With r²SCAN, against HSE06's band edges, we obtain for antisite yttrium on the scandium sublattice ($\mathrm{Y_{Sc}}$) in Y$_3$ScO$_6$ (space group R$\bar{3}$) a depth of the donor charge transition level from the CBM of 5.69 eV, an acceptor CTL w.r.t. VBM of 5.75 eV and a deepest defect transition level, from the nearer of the VBM and CBM of 0.53 eV.
Calculations on Na2HgO2 (space group I4/mmm) with DFT (r2SCAN) yield an elastic shear modulus of 25 GPa and a modulus of elasticity of 64 GPa.
Calculations on nickel metasilicate (space group C2/c) with r²SCAN+U yield an elastic shear modulus of 61 GPa and a modulus of elasticity of 157 GPa.
With learned potential, on a structure that it relaxed and DFT didn't, we obtain for an Y$_3$BiTe$_2$(103) slab (space group Immm) a ML-potential ΔE$_{ads}$(OH) on the ML-relaxed, not DFT-relaxed, structure of -1.67 eV.
Calculations on Rb$_3$KO$_2$ (space group C2/m) with hybrid DFT (HSE06) yield a computed electronic band gap of 2.8 eV.
Calculations on Sc2Al (space group P63/mmc) with DFT (r2SCAN) yield a V/N of 21 A^3/atom.
Calculations on the (221) surface of CsCl-type LaTl (space group Pm-3m) with r²SCAN+rVV10 yield a γ$_{surf}$ of 1.0 J m-2.
With DFT (r2SCAN), we obtain for the (010) surface of Y3Cu11 (space group Immm) a γ$_{surf}$ of 1.4 J m-2.
With r²SCAN+rVV10, we obtain for MnPSe3 (space group R-3) a magnetization M of 0.0 μB/atom.
With r²SCAN+rVV10, we obtain for GeIr$_2$O$_6$ (space group C2/m) a ρ$_{calc}$ of 10.26 g/cm3, a formation energy with respect to competing phases of 242 meV atom⁻¹ and a cohesive energy per atom of 5.09 eV/atom.
With PBEsol+DMFT at 600 K, paramagnetic, we obtain for Al$_2$VO$_5$ (space group Cmcm) (double counting: following, bands: pbesol, kelvin: 600) a DMFT bandgap E$_g$ in the PM phase of 0.4 eV, a largest PM-state long-lived site magnetic moment along one axis calculated with DMFT of 0.99 μB and a largest DMFT instantaneous on-site magnetic moment (z component) of 1.54 μB.
Calculations on a Pd$_6$P(010) slab (space group P2$_1$/c) with RPBE yield an energy of hydrogen adsorption with the revised Perdew–Burke–Ernzerhof (RPBE) functional of -0.384 eV, a CO adsorption energy using the revised PBE functional of Hammer, Hansen and Nørskov of -1.30 eV and an energy of adsorption of H minus that of CO using the Hammer–Hansen–Nørskov revised PBE (RPBE) functional of 0.92 eV.